Calculated properties

When C-site P complexed with H in the vicinity of the interface between SiO$_2$ and basal-plane 4H-SiC (depth 3.8 Å in the 4H-SiC, SiO$_2$ on Si-face (0001), interface 1) is calculated with HSE (remark: one site in one model; shallow levels aren't counted; the passivant doesn't stay bonded at the defect), the favored charge state with the Fermi energy at the 4H-SiC VBM is 2 e and the stable defect charge in the n-type limit (E$_F$ = E$_{CBM}$) of 4H-SiC is 0.00 e.

We ran r²SCAN on interstitial C near the interface of Al2O3 on 4H-SiC(0001) (1.1 Å into the amorphous Al2O3 from interface 1, the Si face, (0001), of 4H-SiC against Al2O3, bonded to 1 Al + 2 O at charge +2, bonded to 3 Al + 1 O at charge -2) (remark: one site in one model; shallow levels aren't counted; includes a wider rearrangement of the stack; the defect moves or rebonds away from this site; its depth differs with its charge) and found that its favored charge state with the Fermi energy at the 4H-SiC VBM is 2 e and its stable defect charge in the n-type limit (E$_F$ = E$_{CBM}$) of 4H-SiC is -2 e.